Rh₃Ni₄ (I4/mmm) | DFT-PBEsol | transverse acoustic velocity vT in polycrystalline form 3.287 km s⁻¹ | elastic-constant Debye temperature TD 478.6 K
Sc₃InGa₂Al₄N₁₀ (C2) | PET-MAD-S 1.6 (machine-learned potential) | transverse acoustic velocity vT in polycrystalline form 4.314 km s⁻¹ | elastic-constant Debye temperature TD 622.8 K